Formula & Symmetry & Case & Theory & Remark & Common logarithm of the permeability coefficient in atoms per metre per second at 100 °C & Common logarithm of the permeability coefficient in atoms per metre per second at 400 °C & Common logarithm of the permeability coefficient in atoms per metre per second at 800 °C \\
\hline
MoN & Pnma & migration of the chlorine interstitial, Cl on the N site with that atom kicked out in the ground state, along the fastest diffusion direction, [010], at 1 bar Cl2, assuming a dilute solution and no compound formation & PBEsol + harmonic transition-state theory on rescaled r2SCAN geometries and vibrations & not checked against measurements; the defect's cell may have distorted, which slightly raises its energy; the small cell strains the interstitial, raising its energy; the small cell strains the saddle, raising its energy; an unconverged hop may be higher; a lower path may have been missed & -132.5 & -65.8 & -34.8 \\
TaC & Fm-3m & migration of the iodine interstitial, resting configuration: I substitutes for C and expels it, in 1 bar HI + 1 bar H2, ideal dilute solution without compound formation & r2SCAN + harmonic transition-state theory & not checked against measurements; the small cell strains the interstitial, raising its energy; the small cell strains the saddle, raising its energy; a lower path may have been missed & -248.6 & -130.3 & -75.4 \\